Simulation summary

| Formula | Case | Functional | Remark | Result |
|---|---|---|---|---|
| a-In-Ga-O (cation ratio In:Ga = 1:5) | Ga atom (bonded to 4 O; to 5 O without the defect; 3.94 Å from the defect) at interstitial H (charge -1; as a hydroxyl; nearest metals Ga at 2.6 Å, In at 2.7 Å, Ga at 2.8 Å, Ga at 2.9 Å and Ga at 3.2 Å) | DFT-r2SCAN | such values missed their lab check; a learned potential made the glass; metals trap two of the electrons, and in HSE06 such forms are almost never as stable as charge +1; includes a lasting rearrangement of the glass | NQCC C_Q for Ga-71 -31.7 MHz; electric field gradient asymmetry parameter 0.78 |
| Ga₂O₃ in the amorphous state | Ga atom (bonded to 4 O; 3.48 Å from the defect) at an O vacancy (charge +2; the missing O was bonded to 3 Ga; nearest metals Ga at 1.9 Å, Ga at 2.1 Å, Ga at 2.4 Å, Ga at 3.5 Å and Ga at 3.5 Å) | DFT-r2SCAN | such values missed their lab check; a learned potential made the glass | NQCC C_Q for Ga-71 -13.2 MHz; electric field gradient asymmetry parameter 0.40 |
| a-Ga-Zn-O (cation ratio Ga:Zn = 5:1) | Ga atom (with a share of the trapped electrons; neighbours O at 1.95, 1.97, 2.09 and 2.24 Å; nearest metal Zn at 2.34 Å; 3.68 Å from the defect) at interstitial H (charge -1; as a hydroxyl; nearest metals Zn at 2.5 Å, Ga at 2.5 Å, Zn at 2.6 Å, Ga at 2.8 Å and Ga at 3.0 Å) | DFT-r2SCAN | such values missed their lab check; a learned potential made the glass; metals trap two of the electrons | NQCC C_Q for Ga-71 -28.7 MHz; electric field gradient asymmetry parameter 0.28 |
| amorphous mixed oxide of indium, gallium and zinc in the atomic proportions 2:3:1 | Ga atom (bonded to 5 O; 3.16 Å from the defect) at an O vacancy (charge 0; the missing O was bonded to 1 In and 2 Ga; nearest metals Ga at 1.6 Å, In at 1.7 Å, Ga at 2.8 Å, Ga at 3.2 Å and Ga at 3.6 Å) | LAK on r2SCAN geometries | such values missed their lab check; a learned potential made the glass; includes a lasting rearrangement of the glass | NQCC C_Q for Ga-71 15.2 MHz |
| amorphous mixed oxide of indium, gallium and zinc in the atomic proportions 1:4:1 | Ga atom (bonded to 5 O; 3.48 Å from the defect) at an O vacancy holding one H (charge +1; as H on metal; the missing O was bonded to 3 Ga and 1 Zn; nearest metals Ga at 1.8 Å, Ga at 2.0 Å, Ga at 2.4 Å, Zn at 2.6 Å and Ga at 3.6 Å) | LAK on r2SCAN geometries | such values missed their lab check; a learned potential made the glass | NQCC C_Q for Ga-71 15.3 MHz |
| a-Ga-Zn-O (cation ratio Ga:Zn = 2:1) | Ga atom (bonded to 5 O at 1.85 to 2.11 Å), defect-free, quenched sample 5 | HSE06 on r2SCAN geometries | such values missed their lab check; a learned potential made the glass | NQCC C_Q for Ga-71 -21.9 MHz |